Computed values

crystal & space group & theory & (ρλ)_c [10⁻¹⁶ Ω m²] \\
\hline
Zr₂Zn₂GaGe & P6̄m2 & DFT (PBEsol) & 10.04 \\
YWB₄ & P6/mmm & DFT (r2SCAN) & 14.03 \\
HfLi & P4/nmm & DFT (PBEsol) & 18.56 \\
BaAu₂Ga₂ & I4/mmm & DFT (r2SCAN) & 22.57 \\